Computed values

At the GGA-PBEsol level, a (100)-oriented surface of ordered PdGe0.5Si0.5 in P21 (14.8 Å thick film) shows a workfunction of 4.64 eV.
According to GGA-PBEsol, a (010)-oriented surface of MnP-type PdSi (6.8 Å thick film) has a workfunction of 4.64 eV.